Simulation summary

## Si-terminated fluorite CoSi2(111) with an ordered adlayer of one O atom per primitive surface cell, cut with its top layer 0.77 Å above the next (Co) layer, primitive surface cell
r²SCAN + Boltzmann transport results
remark: this method missed its lab check on pure metals; the layer's order was imposed; the layer has no moiré or disorder to scatter from
fraction of drift momentum lost in surface scattering, 1 - p (0 if specular): 0.308
resistivity increase due to surface scattering times film thickness, per surface, for thick films: 5.82 μΩ cm nm

## fluorite PtAl2(110) roughened by a half-monolayer strip of its own atoms between two straight steps, steps about 11.8 Å apart, 99 Å² surface cell
PBEsol + SOC + Boltzmann transport results
remark: the same calculation in r2SCAN missed its lab check on pure metals
fraction of drift momentum lost in surface scattering, 1 - p (0 if specular): 0.570
direction-averaged (ρ − ρ_bulk)·d per surface of a thick film: 8.80 μΩ cm nm
excess resistivity–thickness product per surface in the thick-film limit, with current along the [1-10] step edges: 6.20 μΩ cm nm
thick-film resistivity increase times thickness per surface for current along [001], perpendicular to the steps: 11.41 μΩ cm nm